Simulation summary

We ran B3LYP-D4/C-PCM on the first transition state (TS1) in the aqueous reaction of F⁻ with Ti(OH)3-OTi(OH)3 (TiO2 model cluster, Ti-O scission) (1 further explicit water, etchant at 1 mol/L, a path on which the metal first binds the new group; at this point: Ti-F forms) and found that its Ti(central)–O(leaving) bond length is 1.826 Å, its absolute value of the imaginary frequency is 133 1/cm, its internuclear distance of the nascent Ti–F bond is 2.674 Å and its angle between the forming bond and the leaving-group bond is 81 degrees.